Calculated properties

a slab model of the orthorhombic Pca21 Hf0.5Zr0.5O2 (111) surface (free-standing, 5 cation layers) (c-axis polarization, plane-by-plane Hf/Zr alternation, top and bottom each with 4 NH in place of O per 45 Å² cell) was studied in r2SCAN+rVV10 (remark: not checked against measurements; sensitive to the arrangement of H), where its vacuum level offset ΔE_vac (positive polar face minus negative polar face) equals -1.32 eV and its ionisation energy minus that of the adsorbate-free film (taken from the bulk valence band edge, mean of both sides) equals -1.86 eV.